Calculated properties

According to PET-OMat-S (machine-learned potential), trigonal In3AlB2N6 (space group P31m, #157) (remark: without LO-TO splitting) has a highest optical phonon frequency at Γ of 1022 cm^-1.
At the GGA-PBEsol level, hexagonal Hf3Al3C5 (space group P63/mmc, #194) (under biaxial strain of -2% in the (0001) plane) shows a volume of 11 Å3/atom.
At the GGA-PBEsol level, tetragonal NaReO4 (space group I41/a, #88) (under biaxial strain of +2.4% in the (001) plane) shows a softest optical mode frequency at q = 0 (negative if unstable) of 77.91 cm^-1, an average high-frequency dielectric constant of 3.042 and a mean long-wavelength refractive index of 1.744.
At the GGA-PBE level, a sheet of BiSBr (-1.5% biaxial strain in its plane) shows an E(ε) − E(0) of 3.220 meV per atom and a mean normal membrane stress (tension positive) of -0.904 N/m.
According to r²SCAN, NaBeSb (space group P63/mmc) (remark: without LO-TO splitting) has a highest optical phonon frequency at Γ of 532 cm^-1.
In the lab, TaSe2 (phase not stated) shows a band gap of 0 eV (a metal, no gap). According to PBE+D3(BJ), 4Hc-TaSe2 (space group P63mc, #186) has a calculated band-gap energy of 0.0 eV.
According to r²SCAN, cubic CuCoAl2 (space group Fm-3m, #225) has a volume of 12 Å3/atom.
According to GGA-PBEsol, tetragonal ordered W0.75Mo0.25O3 (space group P4/mmm, #123) (under biaxial strain of +1% in the (001) plane) has an out-of-plane strain normal to (001) of -0.143 %.